At the r²SCAN level, KBaGdWO6 (space group F-43m) (remark: the magnetic order is undecided) shows a net magnetic moment of 0.70 μB/atom.

According to r²SCAN, monoclinic Li11ZrSb5 (space group Cm, #8) has a net magnetic moment of 0.00 μB/atom.

At the r²SCAN+rVV10 level, rhombohedral Ta6Ni7 (space group R-3m, #166) shows a net magnetic moment of 0.00 μB/atom.

At the r²SCAN+rVV10 level, Sc3Sb2Se (space group C2/m) shows a net magnetic moment of 0.00 μB/atom.

At the r²SCAN+rVV10 level, orthorhombic SrP6N12H4 (space group Cmce, #64) shows a net magnetic moment of 0.00 μB/atom.

According to r²SCAN+rVV10, joséite-A (Bi4TeS2) has a net magnetic moment of 0.00 μB/atom.

According to r²SCANh, orthorhombic Hg2CdTe2Se (space group Imm2, #44) has a net magnetic moment of 0.00 μB/atom.

At the r²SCAN level, orthorhombic SrMgPt (space group Pnma, #62) shows a net magnetic moment of 0.00 μB/atom.

At the r²SCAN level, monoclinic KCuTiSe3 (space group P2_1/m, #11) shows a net magnetic moment of 0.00 μB/atom.

At the r²SCANh level, tetragonal Zn5SeS4 (space group I-4m2, #119) shows a net magnetic moment of 0.00 μB/atom.

According to r²SCAN, filled skutterudite BaFe4Sb12 has a net magnetic moment of 0.00 μB/atom.

At the r²SCAN+U level, monoclinic La2ZnNiO6 (space group P2_1/c, #14) shows a net magnetic moment of 0.00 μB/atom.